DFT results

Calculations on Ti₂AlN(0001) deposited on LaNbO₄(22-1) with r2SCAN+rVV10 yield a shortest interfacial contact distance of 1.98 angstrom and a dipole-induced potential shift at the interface of 1.34 eV.

Calculations on P63/mmc Er(0001) on I-42d AgInSe2(101) with r2SCAN+rVV10 with HSE06 band edges (remark: this method failed a lab check: a barrier's change between two metals on one substrate; 4f levels left out) yield a Schottky barrier Φ_n of -0.27 eV and a Schottky barrier Φ_p of 1.15 eV.

Calculations on the CaSnO₃/KTaO₃ interface, strained to KTa₀.₇₅Nb₀.₂₅O₃ (001) with a dielectric-dependent hybrid + spin-orbit coupling (remark: this method failed a lab check: barrier for electrons) yield a conduction band offset of KTaO₃ with respect to CaSnO₃ of -0.441 eV.

With r2SCAN+rVV10 with HSE06 band edges, we obtain for P3121 B2O3(01-11) on F-43m ZrCoBi(110) a valence band offset of B₂O₃ with respect to ZrCoBi of -4.74 eV and a conduction band offset of B₂O₃ with respect to ZrCoBi of 2.47 eV.

Calculations on C2221 Y3TaO7(110) on Fm-3m GeTe(111) with r2SCAN+rVV10 with HSE06 band edges yield a valence band offset of Y₃TaO₇ with respect to GeTe of -3.84 eV and a conduction band offset of Y₃TaO₇ with respect to GeTe of 0.94 eV.

Calculations on Nb3Rh on InP(001) with r2SCAN with HSE06 band edges (remark: this method failed its lab check) yield a Schottky barrier Φ_n of 0.34 eV and a Schottky barrier Φ_p of 1.00 eV.

Calculations on BaZrO₃(100) deposited on Ag(100) with r2SCAN+rVV10 (remark: this method missed its lab check) yield a bulk-crystal DC dielectric constant of the film material in the thickness direction of 50.1 and an ion-clamped dielectric constant of the film's bulk crystal perpendicular to the film plane of 4.51.

Calculations on the CaZrO₃/SrTiO₃ interface, strained to SrTiO₃ (001) with a dielectric-dependent hybrid + spin-orbit coupling yield a valence band offset of CaZrO₃ with respect to SrTiO₃ of -0.719 eV, a calculated E_g(CaZrO₃) of 6.229 eV and a calculated E_g(SrTiO₃) of 3.447 eV.

Calculations on crystalline Ta₃Ir on Al₂O₃, with 4.5 interfacial O atoms per nm² with r²SCAN (remark: a learned potential made the glass) yield a Φ_m of the separated electrode of 4.744 eV and an unrelaxed work of adhesion of 2.299 J/m^2.

With r²SCAN, we obtain for crystalline Mo₃Zr on Al₂O₃, with 7 interfacial O atoms per nm² (remark: a learned potential made the glass) a Φ_m of the separated electrode of 4.537 eV and an unrelaxed work of adhesion of 2.222 J/m^2.

With r²SCAN, we obtain for crystalline V3TiN4 on amorphous ZrO2 (remark: a learned potential made the glass; this method failed its lab check) an EWF of 3.710 eV.

Calculations on I4/mmm Y2BiO2(001) on P63/mmc CuS(0001) with r2SCAN+rVV10 yield a work of interfacial separation of 3.69 J/m^2, a shortest interfacial contact distance of 2.61 angstrom and a contact potential difference V_CPD of 0.28 eV.

Calculations on a ZrCl₂(0001)/Si₂N₂O(010) heterostructure with r2SCAN+rVV10 with HSE06 band edges yield a valence band offset of ZrCl₂ with respect to Si₂N₂O of 3.37 eV and a conduction band offset of ZrCl₂ with respect to Si₂N₂O of -1.92 eV.

Calculations on PdCu on InGaP2(110) with r2SCAN with HSE06 band edges (remark: this method failed its lab check) yield a Schottky barrier Φ_n of 0.80 eV and a Schottky barrier Φ_p of 0.93 eV.

With r2SCAN+rVV10, we obtain for the Co(0001)/YVO₄(110) interface (remark: this method failed a lab check: a work of adhesion's change between two substrates) a work of separation (WoS) of 1.11 J/m^2, a work of adhesion (limited to the metal's work of cohesion) of 1.11 J/m^2 and a Young contact angle θ_Y of 124 °.

With r²SCAN, we obtain for Hf5Ge3 on AlGaN2(0001) a γ_int of 0.78 J/m^2.